Relaxed structures from a DFT study of these cases:
- an O vacancy with added 2 H near the interface of amorphous HfO2 on amorphous SiO2
- an O vacancy near the interface of amorphous HfO2 on amorphous SiO2

They can include metastable forms and reference structures, such as a clean host or a free molecule. Learned potentials proposed many of the starting structures, and made any amorphous part.

A periodic cell (H2Hf40O149Si35, net moment 2 μB), relaxed in r2SCAN:
226
Lattice="11 0 0 0 11 0 0 0 24.3671" pbc="T T T"
O 7.035 3.697 0.059
Si 7.987 2.374 0.192
Hf 8.055 7.338 0.173
Hf 3.311 10.777 0.207
O 1.241 3.256 0.553
O 0.79 8.751 0.552
O 7.008 1.255 0.908
Hf 4.344 7.631 0.898
O 9.306 2.799 1.078
O 1.64 0.293 1.234
Hf 10.616 4.601 1.161
O 6.266 7.982 1.249
O 9.039 8.719 1.407
Hf 10.819 10.423 1.388
O 8.735 5.805 1.482
Hf 7.264 10.078 1.489
O 3.986 0.899 1.849
O 3.41 9.279 1.877
O 9 0.152 1.986
Hf 2.234 2.111 2.079
O 0.662 5.874 2.276
O 4.161 3.384 2.507
O 3.466 6.715 2.456
Hf 5.654 1.96 2.691
O 0.164 1.397 2.888
O 5.839 10.802 2.918
O 7.381 3.011 2.965
O 0.213 9.148 2.991
Hf 9.243 1.885 3.126
O 9.834 4.12 3.228
Hf 7.92 4.966 3.222
Hf 1.657 7.649 3.202
O 7.555 9.155 3.314
O 1.513 3.468 3.397
Hf 9.349 8.298 3.423
Hf 3.727 10.46 3.496
O 6.001 5.501 3.632
Hf 4.03 5.097 3.663
O 2.541 1.011 3.91
Hf 0.398 5.007 4.331
O 8.368 6.669 4.317
O 8.198 0.61 4.388
O 10.944 7.118 4.403
O 2.755 8.77 4.461
O 5.362 1.703 4.621
O 2.214 5.997 4.566
Hf 6.68 10.122 4.861
Hf 1.125 1.996 4.99
O 10.001 2.343 5.182
O 4.692 10.169 5.202
O 3.882 3.905 5.301
O 9.3 9.091 5.321
O 7.675 4.42 5.452
O 6.19 8.179 5.457
O 0.273 0.18 5.624
O 4.51 6.293 5.568
Hf 6.578 6.229 5.704
O 1.295 3.904 5.807
O 10.195 5.305 6.029
Hf 9.187 0.346 6.136
Hf 4.156 8.362 6.134
Hf 9.873 7.316 6.219
Hf 4.473 2.228 6.345
O 2.424 1.659 6.595
Hf 9.119 3.61 6.607
Hf 2.78 5.179 6.568
O 7.304 10.684 6.688
O 8.099 6.793 7.056
O 0.493 8.053 7.138
Hf 0.86 10.095 7.137
O 8.487 1.821 7.302
O 2.788 9.661 7.285
O 4.864 0.597 7.479
O 3.182 7.023 7.451
O 5.906 2.958 7.597
O 9.91 10.264 7.764
O 3.409 3.735 7.943
O 5.104 8.769 7.886
O 0.025 3.11 7.953
O 1.242 5.571 8.004
O 5.864 5.833 8.08
Hf 6.749 1.004 8.305
Hf 1.818 2.276 8.478
O 8.861 4.293 8.518
O 0.964 0.443 8.642
Hf 1.716 7.459 8.805
Hf 7.823 6.075 8.948
Hf 3.916 10.395 8.897
Hf 5.135 4.053 9.242
Hf 10.864 4.715 9.182
O 9.798 6.554 9.354
Hf 4.979 7.439 9.361
O 8.147 0.022 9.492
O 3.331 1.323 9.462
O 0.504 8.93 9.647
O 5.777 10.594 9.634
O 7.074 7.73 9.738
O 3.242 8.499 9.685
Hf 10.176 10.8 9.726
O 3.868 5.822 9.968
O 5.962 2.245 10.107
O 1.319 3.561 10.24
O 6.897 4.686 10.191
O 9.803 1.724 10.457
Hf 7.98 2.921 10.531
O 1.126 6.28 10.496
Hf 7.243 9.622 10.651
O 9.308 9.331 10.942
O 3.954 3.613 10.972
Hf 10.482 7.705 10.991
O 9.783 4.15 11.099
Hf 4.218 1.629 11.329
O 5.313 8.415 11.264
O 3.763 10.574 11.277
Hf 2.583 5.027 11.391
Hf 0.191 2.477 11.729
H 9.57 4.903 11.696
O 9.091 6.626 12.121
Si 4.273 9.308 12.115
O 2.336 1.807 12.221
O 7.239 10.713 12.258
O 7.803 2.286 12.387
O 0.47 7.915 12.68
O 5.372 1.503 12.912
O 0.927 4.167 12.933
O 3.058 8.535 12.922
Si 6.93 1.087 13.04
O 3.372 5.827 13.021
H 7.406 8.17 13.166
O 5.126 9.791 13.443
O 0.215 1.522 13.492
Si 8.414 7.156 13.495
Si 1.796 1.266 13.663
O 2.113 10.719 13.973
O 9.549 4.117 14.216
Si 0.132 7.557 14.202
Si 2.416 9.197 14.236
O 7.711 5.947 14.328
Si 4.245 5.982 14.346
Si 0.161 4.47 14.354
O 5.259 7.294 14.361
O 9.553 7.864 14.458
O 7.316 0.85 14.611
O 5.043 4.59 14.56
O 0.407 6.039 14.636
Si 5.352 8.856 14.711
O 2.611 2.101 14.774
O 1.226 8.473 15.023
Si 8.363 4.723 15.164
O 3.739 9.172 15.459
O 6.639 9.405 15.514
O 0.593 3.718 15.72
O 7.165 3.75 15.723
O 3.416 6.23 15.742
Si 7.452 10.846 15.832
Si 5.547 3.847 15.912
Si 3.273 1.914 16.226
O 4.813 2.409 16.15
O 9.001 10.781 16.337
O 9.156 5.286 16.457
O 3.034 0.361 16.645
O 0.145 1.315 16.805
Si 0.766 2.819 17.04
Si 3.392 9.859 17.003
O 6.686 0.373 17.157
O 5.039 4.757 17.184
Si 4.159 6.125 17.187
O 2.374 2.741 17.29
O 5.224 7.347 17.397
Si 9.858 0.574 17.478
O 2.369 8.904 17.773
O 4.689 9.875 17.87
Si 8.873 5.667 17.99
O 7.539 6.523 18.079
O 9.036 1.76 18.255
Si 6.122 10.4 18.298
O 0.063 3.4 18.388
O 3.064 6.368 18.354
Si 6.396 7.515 18.528
O 6.974 9.034 18.505
O 10.096 6.541 18.551
O 10.285 10.531 18.643
O 8.636 4.315 18.835
Si 2.563 7.796 18.982
Si 9.614 3.058 19.058
O 5.919 0.214 19.645
O 1.156 7.613 19.672
Si 10.629 7.21 19.912
O 5.868 7.111 20.004
O 3.603 8.346 20.108
Si 9.843 10.176 20.169
O 9.834 8.568 20.302
O 8.363 10.724 20.506
O 9.67 2.829 20.672
Si 6.993 0.52 20.796
O 7.198 2.106 20.822
Si 4.696 7.566 21.039
O 10.501 6.135 21.117
O 10.874 10.896 21.188
Si 8.366 2.862 21.647
O 3.925 6.296 21.67
O 7.832 4.34 22.003
O 5.391 8.548 22.148
O 6.319 0.037 22.166
Si 0.412 0.346 22.644
O 0.98 1.883 22.584
O 5.213 4.253 22.635
O 1.034 7.514 22.615
Si 10.68 6.562 22.68
O 2.606 4.124 22.761
Si 3.883 5.163 22.855
O 1.715 10.294 22.936
O 8.551 2.052 23.05
Si 6.125 9.705 23.032
Si 6.697 4.647 23.139
O 9.431 7.422 23.161
Si 1.993 2.8 23.487
O 6.778 6.182 23.542
Si 1.583 8.694 23.542
O 10.808 5.314 23.706
O 3.181 8.631 23.83
O 7.502 9.298 23.773
O 10.431 0.051 23.861
O 3.138 1.775 24.01
O 3.943 5.955 24.252
O 5.258 10.158 24.344

A periodic cell (H2Hf40O149Si35, charge +4), relaxed in r2SCAN:
226
Lattice="11 0 0 0 11 0 0 0 24.3671" pbc="T T T"
O 5.268 10.169 0.009
O 7.04 3.728 0.094
Hf 8.09 7.388 0.083
Si 8.003 2.412 0.2
Hf 3.306 10.794 0.213
O 0.803 8.715 0.446
O 1.247 3.306 0.542
Hf 4.396 7.655 0.884
O 7.046 1.281 0.953
O 9.338 2.861 1.061
Hf 10.684 4.673 1.124
O 6.318 8.021 1.247
Hf 10.829 10.345 1.218
O 1.627 0.293 1.267
O 9.086 8.768 1.35
O 8.79 5.862 1.415
Hf 7.3 10.097 1.455
O 4.017 0.89 1.846
O 9.109 0.19 1.946
O 3.342 9.246 1.938
Hf 2.288 2.156 2.018
O 0.723 5.958 2.269
O 4.261 3.385 2.444
O 3.52 6.727 2.461
Hf 5.725 1.965 2.634
O 0.291 1.666 2.934
O 7.437 3.047 2.949
O 0.274 9.175 2.92
O 5.853 10.794 2.906
Hf 9.319 1.94 3.038
Hf 7.954 5.003 3.083
O 9.883 4.207 3.211
Hf 1.743 7.729 3.161
Hf 9.417 8.335 3.343
O 7.622 9.201 3.289
O 1.761 3.638 3.378
Hf 3.75 10.496 3.485
Hf 4.005 5.062 3.58
O 6.009 5.515 3.583
O 2.632 1.086 3.907
O 8.379 6.708 4.238
O 8.228 0.655 4.317
Hf 0.473 5.089 4.276
O 10.99 7.182 4.38
O 5.458 1.702 4.602
O 2.272 6.063 4.607
O 2.747 8.817 4.562
Hf 6.717 10.175 4.799
Hf 1.183 2.08 4.903
O 10.049 2.37 5.135
O 4.715 10.201 5.214
O 3.96 3.957 5.313
O 9.37 9.152 5.261
O 7.674 4.461 5.406
O 6.217 8.25 5.443
O 0.353 0.24 5.548
Hf 6.618 6.282 5.515
O 4.55 6.362 5.593
O 1.337 3.934 5.811
Hf 9.275 0.41 5.992
O 10.244 5.359 5.966
Hf 9.888 7.368 6.138
Hf 4.202 8.387 6.098
Hf 4.524 2.256 6.242
Hf 9.147 3.689 6.454
Hf 2.825 5.211 6.546
O 2.512 1.65 6.564
O 7.387 10.705 6.657
O 8.121 6.801 7
Hf 0.915 10.137 7.043
O 8.489 1.891 7.136
O 0.482 8.091 7.173
O 4.961 0.599 7.442
O 2.796 9.576 7.477
O 5.97 2.918 7.557
O 3.335 7.007 7.615
O 9.946 10.328 7.672
O 3.457 3.766 7.941
O 5.123 8.796 7.932
O 0.107 3.067 8.041
O 1.233 5.628 7.995
Hf 6.877 1.055 8.116
O 5.86 5.744 8.124
Hf 1.91 2.268 8.41
O 8.927 4.294 8.397
O 1.037 0.413 8.589
Hf 1.723 7.455 8.743
Hf 7.836 5.967 8.824
Hf 4.101 10.473 8.801
Hf 5.174 3.987 9.222
Hf 10.89 4.648 9.237
Hf 5.021 7.315 9.238
O 3.446 1.382 9.437
O 6.179 10.538 9.466
O 8.489 1.042 9.613
O 9.696 6.431 9.603
Hf 10.219 10.781 9.632
O 0.494 8.928 9.734
O 7.055 7.575 9.753
O 6.059 2.203 10.027
O 3.913 5.805 9.995
O 3.247 8.452 9.998
O 7.003 4.603 10.208
O 1.448 3.606 10.286
O 1.15 6.341 10.475
Hf 8.046 2.824 10.559
O 9.126 9.292 10.654
Hf 7.097 9.413 10.727
O 9.863 3.708 10.894
Hf 10.47 7.729 10.918
O 10.951 0.945 10.978
O 4.08 3.631 10.996
O 3.952 10.582 11.078
Hf 4.256 1.669 11.345
O 5.327 8.343 11.251
Hf 2.664 5.063 11.366
Si 3.849 9.021 11.461
Hf 0.329 2.615 11.836
H 7.925 6.235 11.894
O 2.425 1.943 12.265
O 7.18 10.627 12.31
O 8.019 2.198 12.405
O 8.574 6.794 12.357
O 0.256 7.676 12.706
O 2.949 8.612 12.757
O 5.51 1.563 12.855
O 0.874 4.365 13.012
O 3.426 5.813 13.035
H 5.93 10.123 13.014
Si 7.035 1.087 13.059
O 5.115 9.799 13.481
O 0.342 1.732 13.649
Si 1.904 1.421 13.738
O 2.322 10.881 13.872
Si 8.802 6.507 13.957
Si 2.551 9.358 14.138
O 9.505 4.904 14.247
O 5.268 7.296 14.314
Si 0.28 7.596 14.298
Si 4.282 5.961 14.38
Si 0.287 4.686 14.478
O 7.376 0.824 14.612
O 5.076 4.561 14.634
O 9.662 7.664 14.642
Si 5.384 8.835 14.741
O 2.724 2.255 14.826
O 7.522 6.048 14.81
O 0.738 6.172 14.889
O 1.268 8.726 14.871
O 3.767 9.203 15.404
Si 8.221 4.753 15.537
O 6.733 9.356 15.466
O 0.387 3.715 15.733
O 3.45 6.237 15.757
Si 7.511 10.809 15.843
O 7.131 3.638 15.865
Si 5.488 3.814 16.024
Si 3.246 1.944 16.317
O 4.805 2.376 16.306
O 9.058 10.773 16.319
O 2.952 0.375 16.627
O 9.2 5.093 16.719
O 0.135 1.333 16.842
Si 3.382 9.888 16.989
O 6.734 0.353 17.139
Si 0.696 2.845 17.09
Si 4.155 6.148 17.227
O 2.307 2.813 17.302
O 5.02 4.766 17.256
O 5.235 7.362 17.391
Si 9.853 0.576 17.508
O 2.389 8.9 17.734
O 4.716 9.923 17.787
O 7.513 6.47 18.085
Si 8.859 5.638 18.221
O 9.025 1.773 18.275
Si 6.145 10.402 18.292
O 0.014 3.435 18.431
O 3.053 6.393 18.374
Si 6.402 7.515 18.538
O 6.987 9.028 18.485
O 10.07 6.59 18.609
O 10.246 10.51 18.648
Si 2.571 7.833 18.989
O 8.619 4.31 19.081
Si 9.605 3.027 19.151
O 5.94 0.214 19.633
O 1.153 7.701 19.656
Si 10.648 7.266 19.95
O 5.881 7.126 20.013
O 3.627 8.384 20.096
Si 9.842 10.197 20.193
O 9.829 8.594 20.369
O 8.372 10.752 20.565
O 9.708 2.732 20.746
Si 6.986 0.541 20.806
O 7.196 2.128 20.83
Si 4.708 7.595 21.041
O 10.545 6.145 21.111
O 10.946 10.928 21.123
Si 8.376 2.838 21.679
O 3.935 6.333 21.677
O 7.892 4.33 22.048
O 6.273 0.078 22.169
O 5.402 8.568 22.159
O 1.05 1.918 22.549
O 1.122 7.536 22.523
Si 0.48 0.386 22.567
O 5.248 4.279 22.629
Si 10.76 6.601 22.653
O 2.646 4.162 22.772
Si 3.923 5.195 22.851
O 1.779 10.331 22.908
Si 6.114 9.742 23.029
O 8.525 2.018 23.08
Si 6.728 4.661 23.141
O 9.52 7.472 23.145
Si 2.014 2.849 23.479
O 6.818 6.205 23.521
Si 1.649 8.71 23.462
O 10.902 5.371 23.694
O 10.471 0.08 23.761
O 3.226 8.668 23.841
O 7.515 9.349 23.751
O 3.121 1.828 24.109
O 4.003 5.986 24.258

A periodic cell (H2Hf40O149Si35, charge +4), relaxed in r2SCAN:
226
Lattice="11 0 0 0 11 0 0 0 24.3671" pbc="T T T"
O 7.052 3.729 0.092
Hf 8.091 7.38 0.106
Si 8.023 2.417 0.187
Hf 3.327 10.775 0.189
O 1.26 3.301 0.532
O 0.848 8.698 0.478
O 7.067 1.278 0.92
Hf 4.407 7.629 0.876
O 9.35 2.856 1.063
Hf 10.682 4.642 1.12
O 6.323 8.028 1.242
O 1.659 0.27 1.269
O 9.106 8.752 1.347
Hf 10.851 10.339 1.252
O 8.793 5.865 1.443
Hf 7.319 10.094 1.442
O 4.033 0.887 1.822
O 9.11 0.177 1.932
O 3.389 9.24 1.881
Hf 2.299 2.143 2.007
O 0.72 5.926 2.265
O 4.255 3.369 2.461
O 3.527 6.71 2.463
Hf 5.729 1.951 2.625
O 0.279 1.599 2.909
O 7.443 3.023 2.943
O 0.262 9.135 2.929
O 5.868 10.775 2.872
Hf 9.314 1.912 3.036
Hf 7.955 4.981 3.104
Hf 1.71 7.672 3.13
O 9.884 4.174 3.21
Hf 9.411 8.279 3.342
O 7.638 9.173 3.269
O 1.711 3.587 3.375
Hf 3.751 10.482 3.434
Hf 4.031 5.057 3.61
O 6.025 5.485 3.582
O 2.64 1.07 3.89
O 8.22 0.615 4.302
Hf 0.457 5.046 4.286
O 8.395 6.664 4.282
O 10.99 7.132 4.386
O 2.72 8.808 4.489
O 5.461 1.654 4.583
O 2.265 6.012 4.606
Hf 6.709 10.127 4.766
Hf 1.172 2.034 4.884
O 10.035 2.337 5.13
O 4.708 10.172 5.159
O 3.939 3.869 5.311
O 6.194 8.181 5.334
O 9.38 9.1 5.254
O 7.67 4.414 5.395
O 0.324 0.194 5.479
O 4.547 6.281 5.532
Hf 6.611 6.228 5.564
O 1.306 3.886 5.813
Hf 9.263 0.362 5.976
O 10.231 5.31 5.998
Hf 4.167 8.344 5.982
Hf 4.5 2.146 6.231
Hf 9.875 7.32 6.155
O 2.474 1.583 6.549
Hf 9.118 3.631 6.454
Hf 2.802 5.117 6.533
O 7.378 10.627 6.633
Hf 0.929 10.055 6.934
O 8.454 1.83 7.123
O 8.11 6.775 7.051
O 0.498 8.03 7.165
O 2.824 9.571 7.327
O 4.928 0.519 7.484
O 5.964 2.817 7.529
O 3.292 6.957 7.486
O 9.953 10.266 7.627
O 5.167 8.752 7.747
O 3.445 3.632 7.936
O 1.283 5.56 8.046
O 5.881 5.629 7.977
Hf 6.846 0.94 8.103
O 0.117 2.98 8.065
Hf 1.907 2.155 8.422
O 8.91 4.229 8.41
O 1.053 0.293 8.511
Hf 1.735 7.446 8.788
Hf 4.064 10.271 8.827
Hf 7.847 5.921 8.882
Hf 4.891 7.209 8.953
Hf 5.182 3.901 9.16
Hf 10.901 4.599 9.214
O 3.37 1.16 9.52
O 9.72 6.404 9.534
O 6.197 10.36 9.485
O 8.483 0.968 9.586
Hf 10.28 10.703 9.566
O 3.379 8.417 9.692
O 6.83 7.499 9.753
O 0.477 8.866 9.752
O 3.874 5.738 9.906
O 6.031 2.097 10.003
O 6.965 4.498 10.122
O 1.466 3.565 10.287
Hf 8.073 2.76 10.477
O 1.136 6.311 10.526
O 9.122 9.256 10.565
Hf 7.176 9.237 10.674
O 0.005 0.927 10.883
O 9.866 3.646 10.876
O 4.083 3.584 10.969
Hf 10.46 7.638 11.003
Hf 4.271 1.634 11.311
Hf 2.665 5.035 11.338
O 4.147 10.472 11.265
O 5.362 8.229 11.683
Hf 0.342 2.568 11.806
O 8.735 6.973 12.173
H 5.502 7.43 12.218
O 2.453 1.849 12.293
O 8.062 2.078 12.329
Si 4.268 9.324 12.335
O 7.203 10.49 12.424
O 0.362 7.87 12.744
O 5.533 1.51 12.843
O 0.914 4.348 12.957
O 3.474 5.876 12.973
H 6.51 10.075 13.025
Si 7.051 1.087 13.073
O 2.993 8.659 13.071
O 0.337 1.738 13.642
O 5.153 9.811 13.648
Si 8.8 6.597 13.701
Si 1.898 1.435 13.781
O 9.508 4.931 14.12
O 2.247 10.896 14.084
Si 0.238 7.627 14.32
Si 0.253 4.705 14.39
Si 4.217 6.001 14.382
O 5.209 7.358 14.369
Si 2.433 9.38 14.412
O 7.504 6.094 14.536
O 7.385 0.822 14.62
O 5.015 4.616 14.637
O 9.631 7.64 14.622
O 2.733 2.297 14.84
O 0.748 6.176 14.796
Si 5.321 8.845 14.978
O 1.159 8.716 15.092
Si 8.221 4.878 15.368
O 3.722 9.279 15.614
O 6.702 9.407 15.581
O 0.326 3.74 15.659
O 7.133 3.772 15.791
O 3.385 6.303 15.752
Si 7.49 10.867 15.905
Si 5.503 3.931 16.031
Si 3.243 2.074 16.351
O 4.8 2.513 16.358
O 9.027 10.823 16.384
O 9.146 5.269 16.586
O 2.989 0.52 16.758
O 0.132 1.393 16.852
Si 0.653 2.933 17.042
O 6.658 0.453 17.147
O 5.051 4.924 17.243
Si 4.149 6.279 17.198
Si 3.351 10.036 17.177
O 2.263 2.961 17.276
O 5.232 7.524 17.26
Si 9.864 0.629 17.541
O 2.313 9.076 17.888
O 7.474 6.586 18.019
O 4.68 10 17.979
Si 8.803 5.718 18.114
O 9.016 1.811 18.296
O 10.949 3.55 18.357
O 3.092 6.551 18.371
Si 6.14 10.517 18.35
Si 6.378 7.639 18.47
O 6.993 9.14 18.48
O 10.02 6.618 18.593
O 10.282 10.559 18.664
O 8.531 4.367 18.939
Si 9.559 3.127 19.102
Si 2.526 7.925 19.062
O 5.974 0.337 19.681
O 1.106 7.67 19.673
O 5.783 7.217 19.902
Si 10.59 7.269 19.948
O 3.541 8.452 20.21
Si 9.856 10.221 20.2
O 9.794 8.617 20.353
O 8.403 10.818 20.566
O 9.714 2.891 20.701
Si 7.035 0.619 20.85
O 7.233 2.205 20.862
Si 4.69 7.636 21.041
O 10.494 6.151 21.109
O 10.965 10.918 21.142
Si 8.417 2.933 21.684
O 3.976 6.337 21.67
O 7.904 4.41 22.07
O 5.454 8.596 22.121
O 6.333 0.118 22.2
O 1.103 7.518 22.537
Si 0.491 0.369 22.591
O 1.048 1.904 22.554
O 5.254 4.274 22.629
O 2.65 4.15 22.742
Si 10.736 6.589 22.654
Si 3.925 5.188 22.839
O 1.787 10.31 22.92
Si 6.15 9.758 23.02
O 8.595 2.084 23.064
O 9.502 7.465 23.148
Si 6.721 4.681 23.16
Si 2.024 2.841 23.467
Si 1.663 8.682 23.473
O 6.772 6.219 23.567
O 10.874 5.349 23.686
O 10.484 0.056 23.784
O 3.251 8.635 23.804
O 7.538 9.346 23.75
O 3.129 1.818 24.093
O 3.974 5.963 24.252
O 5.285 10.177 24.35

A periodic cell (H2Hf40O149Si35, charge +4), relaxed in r2SCAN:
226
Lattice="11 0 0 0 11 0 0 0 24.3671" pbc="T T T"
O 7.058 3.731 0.114
Hf 8.09 7.392 0.09
Si 8.03 2.419 0.209
Hf 3.3 10.774 0.213
O 1.251 3.303 0.541
O 0.833 8.698 0.467
O 7.064 1.281 0.931
Hf 4.402 7.637 0.877
O 9.349 2.864 1.09
Hf 10.688 4.654 1.14
O 6.319 8.031 1.242
Hf 10.827 10.321 1.233
O 1.623 0.283 1.302
O 8.786 5.861 1.426
O 9.1 8.756 1.353
Hf 7.315 10.099 1.447
O 4.011 0.892 1.841
O 3.374 9.248 1.902
O 9.113 0.192 1.954
Hf 2.287 2.162 2.026
O 0.692 5.956 2.295
O 4.244 3.38 2.445
O 3.52 6.717 2.463
Hf 5.725 1.961 2.595
O 0.258 9.132 2.932
O 5.881 10.791 2.864
O 0.273 1.673 2.959
O 7.439 3.029 2.962
Hf 9.303 1.929 3.077
Hf 7.951 4.993 3.077
O 9.872 4.194 3.239
Hf 1.726 7.687 3.154
O 7.642 9.181 3.278
O 1.719 3.641 3.378
Hf 9.413 8.289 3.364
Hf 3.748 10.5 3.451
Hf 4.015 5.059 3.602
O 6.021 5.481 3.586
O 2.648 1.108 3.937
Hf 0.428 5.076 4.322
O 8.386 6.654 4.265
O 8.25 0.634 4.35
O 10.981 7.148 4.433
O 5.463 1.663 4.548
O 2.719 8.832 4.511
O 2.256 6.045 4.61
Hf 6.737 10.151 4.774
Hf 1.146 2.09 4.888
O 4.74 10.175 5.138
O 9.977 2.399 5.226
O 3.902 3.894 5.301
O 9.374 9.101 5.283
O 0.286 0.255 5.431
O 6.237 8.212 5.399
O 7.645 4.423 5.489
O 4.562 6.293 5.547
Hf 6.623 6.245 5.55
O 1.295 3.929 5.825
Hf 4.215 8.367 6.03
Hf 9.247 0.431 6.069
O 10.199 5.325 6.077
Hf 4.461 2.146 6.162
Hf 9.901 7.355 6.197
Hf 2.815 5.179 6.531
O 2.418 1.615 6.566
Hf 9.072 3.666 6.582
O 7.382 10.68 6.641
Hf 1.019 10.095 6.809
O 8.111 6.833 7.055
O 0.554 8.088 7.151
O 2.895 9.625 7.15
O 8.48 1.847 7.338
O 4.889 0.549 7.415
O 5.864 2.887 7.434
O 3.309 6.997 7.516
O 10.13 10.315 7.609
O 5.149 8.832 7.835
O 3.401 3.715 7.962
O 1.274 5.566 8.022
Hf 6.748 0.967 8.136
O 0.055 3.021 8.078
O 5.88 5.764 8.101
Hf 1.879 2.222 8.426
O 1.313 0.172 8.572
O 8.769 4.283 8.606
Hf 1.717 7.417 8.77
Hf 3.852 10.405 8.789
Hf 7.837 6.173 8.931
Hf 5.181 3.996 9.081
Hf 10.896 4.652 9.227
Hf 4.914 7.399 9.152
O 8.344 10.95 9.385
O 3.467 1.381 9.467
O 9.781 6.511 9.456
O 3.24 8.519 9.623
Hf 10.431 10.559 9.562
O 6.987 7.824 9.741
O 5.768 10.676 9.656
O 6.466 2.359 9.779
O 0.44 8.768 9.815
O 3.851 5.803 9.909
O 1.462 3.548 10.285
O 6.844 4.918 10.367
O 1.147 6.225 10.53
Hf 7.273 9.75 10.482
O 10.749 1.15 10.625
Hf 7.984 3.352 10.615
O 4.16 3.559 10.923
O 9.925 3.912 10.969
Hf 10.557 7.472 11.141
O 9.424 9.324 11.183
O 3.705 10.514 11.245
Hf 2.735 5 11.319
Hf 4.087 1.593 11.383
O 5.082 8.193 11.386
Hf 0.253 2.615 11.798
H 5.49 7.561 12.002
H 9.264 9.784 12.025
O 8.905 6.692 12.196
Si 4.126 9.317 12.187
O 7.441 10.677 12.206
O 2.315 1.829 12.303
O 8.007 2.309 12.309
O 5.552 1.489 12.654
O 0.491 7.645 12.848
Si 7.097 1.098 12.927
O 0.909 4.261 13.04
O 3.486 5.834 12.958
O 2.946 8.593 13.04
O 5.118 9.816 13.386
O 0.184 1.631 13.566
Si 8.869 6.447 13.749
Si 1.74 1.345 13.783
O 2.096 10.804 14.039
O 9.53 4.806 14.201
O 5.277 7.373 14.235
Si 4.293 6.019 14.33
Si 0.306 7.476 14.43
Si 2.427 9.307 14.387
O 7.368 0.892 14.515
Si 0.263 4.586 14.482
O 5.072 4.619 14.591
O 7.544 6.005 14.57
O 9.684 7.532 14.641
Si 5.365 8.916 14.705
O 2.598 2.202 14.825
O 0.767 6.033 14.966
O 1.216 8.605 15.15
Si 8.225 4.782 15.424
O 6.696 9.456 15.411
O 3.786 9.276 15.497
O 0.303 3.586 15.718
O 3.476 6.334 15.706
O 7.122 3.689 15.819
Si 7.477 10.908 15.773
Si 5.489 3.878 15.98
O 4.761 2.456 16.219
Si 3.219 1.991 16.303
O 9.008 10.842 16.3
O 9.148 5.173 16.641
O 3.007 0.433 16.696
O 0.157 1.279 16.91
O 6.655 0.428 17.057
Si 0.673 2.816 17.107
Si 3.418 9.955 17.095
O 5.021 4.836 17.208
Si 4.177 6.229 17.183
O 2.288 2.86 17.291
O 5.261 7.441 17.335
Si 9.826 0.563 17.525
O 2.384 8.984 17.803
O 4.721 9.954 17.934
O 7.506 6.523 18.083
Si 8.829 5.655 18.163
O 9.011 1.762 18.299
O 3.081 6.465 18.334
Si 6.186 10.478 18.269
O 10.988 3.444 18.423
O 7.04 9.103 18.422
Si 6.417 7.6 18.498
O 10.059 6.561 18.604
O 10.185 10.466 18.644
O 8.574 4.312 19.003
Si 2.558 7.863 19.011
Si 9.575 3.049 19.138
O 6.037 0.309 19.6
O 1.133 7.666 19.642
Si 10.63 7.234 19.947
O 5.866 7.23 19.966
O 3.576 8.394 20.158
Si 9.841 10.169 20.208
O 9.819 8.566 20.378
O 8.401 10.757 20.63
O 9.715 2.8 20.737
Si 7.026 0.572 20.829
O 7.226 2.158 20.876
Si 4.707 7.611 21.042
O 10.54 6.12 21.116
O 10.969 10.899 21.115
Si 8.408 2.882 21.701
O 3.984 6.308 21.66
O 7.906 4.367 22.077
O 6.263 0.082 22.153
O 5.41 8.565 22.169
O 1.114 7.519 22.53
Si 0.482 0.362 22.57
O 1.041 1.899 22.556
O 5.257 4.258 22.652
Si 10.752 6.582 22.657
O 2.651 4.142 22.758
Si 3.93 5.178 22.844
O 1.783 10.313 22.919
Si 6.116 9.752 23.024
O 8.585 2.056 23.094
O 9.51 7.455 23.142
Si 6.73 4.666 23.166
Si 2.012 2.836 23.475
Si 1.657 8.687 23.468
O 6.793 6.208 23.556
O 10.894 5.36 23.71
O 7.518 9.357 23.747
O 10.475 0.041 23.764
O 3.238 8.645 23.825
O 3.111 1.812 24.112
O 3.982 5.972 24.249
O 5.264 10.191 24.359
